According to HISS, Mg on Si's site in 4H-SiC (space group P63mc) (on the quasi-cubic site of Si, net spin 2 μB at charge 0 and 1 μB at charge -1) (remark: such barriers missed their lab check, and real ones can be far lower) has a Marcus capture barrier (hole capture at charge -1) of 0.13 eV.